Simulation summary

amorphous In-Ga-Zn oxide (In:Ga:Zn = 5:1:6), O atom (of those within 4 Å) whose 1s level changes most at an O vacancy holding one H (charge +1) / r2SCAN (remark: such values missed their lab check; a learned potential made the glass; some sites include a lasting rearrangement of the glass) / ¹⁷O C_Q magnitude (mean of 21 sites): 3.35 MHz / ¹⁷O NMR quadrupolar coupling magnitude abs(C_Q), lowest of 21 sites: 1.57 MHz / ¹⁷O NMR quadrupolar coupling magnitude abs(C_Q), highest of 21 sites: 6.44 MHz / 1σ dispersion in the magnitude of C_Q (e²qQ/h) for ¹⁷O over 21 sites: 1.35 MHz / mean abs(C_Q) of ¹⁷O bonded to 2 In and 1 Ga (3 sites): 4.47 MHz / mean abs(C_Q) of ¹⁷O bonded to 2 In and 1 Zn (3 sites): 4.98 MHz
a-InGaZnO (In:Ga:Zn = 2:2:1), hydroxyl's O at interstitial H (charge -1; with two electrons trapped on metals) / r2SCAN (remark: such values missed their lab check; a learned potential made the glass; some sites may ionize in a larger cell; some sites aren't minima in HSE06; some sites include a lasting rearrangement of the glass; most sites are probably less stable than at charge +1) / ¹⁷O C_Q magnitude (mean of 33 sites): 5.38 MHz / ¹⁷O NMR quadrupolar coupling magnitude abs(C_Q), lowest of 33 sites: 1.76 MHz / ¹⁷O NMR quadrupolar coupling magnitude abs(C_Q), highest of 33 sites: 7.24 MHz / 1σ dispersion in the magnitude of C_Q (e²qQ/h) for ¹⁷O over 33 sites: 1.11 MHz / average absolute quadrupolar coupling constant C_Q of O-17, 5 sites bonded to 2 In: 5.97 MHz
a-InGaZnO (In:Ga:Zn = 4:1:1), O atom (of those within 4 Å) whose 1s level changes most at an O vacancy holding one H (charge -1; with two electrons trapped on metals) / r2SCAN (remark: such values missed their lab check; a learned potential made the glass; most sites may ionize in a larger cell; some sites aren't minima in HSE06; some sites include a lasting rearrangement of the glass; most sites are probably less stable than at charge +1) / mean abs(C_Q) of ¹⁷O bonded to 3 In and 1 Ga (5 sites): 2.63 MHz / average absolute quadrupolar coupling constant C_Q of O-17, 3 sites bonded to 4 In: 2.28 MHz
low-density a-InGaZnO4 (ρ = 5.53 g/cm³), O atom (of those within 4 Å) whose 1s level changes most at an O vacancy holding one H (charge -1; with two electrons trapped on metals) / r2SCAN (remark: such values missed their lab check; a learned potential made the glass; some sites may ionize in a larger cell; some sites aren't minima in HSE06; some sites include a lasting rearrangement of the glass; most sites are probably less stable than at charge +1) / ¹⁷O C_Q magnitude (mean of 29 sites): 4.01 MHz / ¹⁷O NMR quadrupolar coupling magnitude abs(C_Q), lowest of 29 sites: 1.73 MHz / ¹⁷O NMR quadrupolar coupling magnitude abs(C_Q), highest of 29 sites: 6.05 MHz / 1σ dispersion in the magnitude of C_Q (e²qQ/h) for ¹⁷O over 29 sites: 1.41 MHz / mean abs(C_Q) of ¹⁷O bonded to 2 In and 2 Zn (3 sites): 2.55 MHz
amorphous InGaO_x (In/Ga = 1/2), O atom (of those within 4 Å) whose 1s level changes most at an O vacancy holding one H (charge -1; with two electrons trapped on metals) / LAK on r2SCAN geometries (remark: such values missed their lab check; a learned potential made the glass; some sites may ionize in a larger cell; some sites aren't minima in HSE06; some sites include a lasting rearrangement of the glass; most sites are probably less stable than at charge +1) / ¹⁷O C_Q magnitude (mean of 25 sites): 4.30 MHz / ¹⁷O NMR quadrupolar coupling magnitude abs(C_Q), lowest of 25 sites: 1.90 MHz / ¹⁷O NMR quadrupolar coupling magnitude abs(C_Q), highest of 25 sites: 5.85 MHz / 1σ dispersion in the magnitude of C_Q (e²qQ/h) for ¹⁷O over 25 sites: 1.14 MHz / average absolute quadrupolar coupling constant C_Q of O-17, 5 sites bonded to 3 Ga: 4.90 MHz / mean abs(C_Q) of ¹⁷O bonded to 2 In and 1 Ga (6 sites): 4.49 MHz
a-InGaZnO (In:Ga:Zn = 1:2:1), hydroxyl's O at interstitial H (charge -1; with two electrons trapped on metals) / HSE06 on r2SCAN geometries (remark: such values missed their lab check; a learned potential made the glass; some sites may ionize in a larger cell; most sites include a lasting rearrangement of the glass; most sites are probably less stable than at charge +1) / mean abs(C_Q) of ¹⁷O bonded to 2 In and 1 Ga (5 sites): 5.33 MHz
a-InGaZnO (In:Ga:Zn = 3:1:1), O atom (of those within 4 Å) whose 1s level changes most at an O vacancy (charge 0) / r2SCAN (remark: such values missed their lab check; a learned potential made the glass; some sites may ionize in a larger cell; some sites aren't minima in HSE06; some sites include a lasting rearrangement of the glass) / average absolute quadrupolar coupling constant C_Q of O-17, 6 sites bonded to 3 In: 4.96 MHz / mean abs(C_Q) of ¹⁷O bonded to 3 In and 1 Ga (4 sites): 2.49 MHz / average absolute quadrupolar coupling constant C_Q of O-17, 3 sites bonded to 1 In, 1 Ga and 2 Zn: 2.81 MHz
a-InGaZnO (In:Ga:Zn = 1:1:2), O atom (of those within 4 Å) whose 1s level changes most at an O vacancy holding one H (charge -1; with two electrons trapped on metals) / r2SCAN (remark: such values missed their lab check; a learned potential made the glass; most sites may ionize in a larger cell; some sites include a lasting rearrangement of the glass; most sites are probably less stable than at charge +1) / average absolute quadrupolar coupling constant C_Q of O-17, 3 sites bonded to 1 In, 1 Ga and 2 Zn: 2.49 MHz / mean abs(C_Q) of ¹⁷O bonded to 1 In and 3 Zn (3 sites): 2.24 MHz / average absolute quadrupolar coupling constant C_Q of O-17, 4 sites bonded to 3 Zn: 4.68 MHz
a-InGaZnO (In:Ga:Zn = 10:1:1), O atom (of those within 4 Å) whose 1s level changes most at an O vacancy (charge 0) / LAK on r2SCAN geometries (remark: such values missed their lab check; a learned potential made the glass; some sites may ionize in a larger cell; some sites aren't minima in HSE06; some sites include a lasting rearrangement of the glass) / ¹⁷O C_Q magnitude (mean of 26 sites): 3.32 MHz / ¹⁷O NMR quadrupolar coupling magnitude abs(C_Q), lowest of 26 sites: 1.05 MHz / ¹⁷O NMR quadrupolar coupling magnitude abs(C_Q), highest of 26 sites: 5.63 MHz / 1σ dispersion in the magnitude of C_Q (e²qQ/h) for ¹⁷O over 26 sites: 1.36 MHz / mean abs(C_Q) of ¹⁷O bonded to 2 In and 1 Ga (4 sites): 4.37 MHz / average absolute quadrupolar coupling constant C_Q of O-17, 6 sites bonded to 3 In: 4.70 MHz
amorphous InGaO_x (In/Ga = 2/1), O atom (of those within 4 Å) whose 1s level changes most at an O vacancy holding one H (charge +1) / LAK on r2SCAN geometries (remark: such values missed their lab check; a learned potential made the glass; some sites aren't minima in HSE06; some sites include a lasting rearrangement of the glass) / mean abs(C_Q) of ¹⁷O bonded to 3 In and 1 Ga (8 sites): 2.54 MHz / average absolute quadrupolar coupling constant C_Q of O-17, 3 sites bonded to 4 In: 2.43 MHz
amorphous GaZnO_x (Ga/Zn = 1/1), O atom (of those within 4 Å) whose 1s level changes most at an O vacancy holding two H (charge 0) / HSE06 on r2SCAN geometries (remark: such values missed their lab check; a learned potential made the glass; some sites include a lasting rearrangement of the glass) / ¹⁷O C_Q magnitude (mean of 8 sites): 4.95 MHz / ¹⁷O NMR quadrupolar coupling magnitude abs(C_Q), lowest of 8 sites: 2.57 MHz / ¹⁷O NMR quadrupolar coupling magnitude abs(C_Q), highest of 8 sites: 5.72 MHz / 1σ dispersion in the magnitude of C_Q (e²qQ/h) for ¹⁷O over 8 sites: 1.10 MHz
amorphous InZnO_x (In/Zn = 5/1), O atom (of those within 4 Å) whose 1s level changes most at an O vacancy (charge +2) / HSE06 on r2SCAN geometries (remark: such values missed their lab check; a learned potential made the glass; some sites aren't minima in HSE06; some sites include a lasting rearrangement of the glass) / mean abs(C_Q) of ¹⁷O bonded to 3 In and 1 Zn (8 sites): 2.68 MHz / average absolute quadrupolar coupling constant C_Q of O-17, 13 sites bonded to 4 In: 2.75 MHz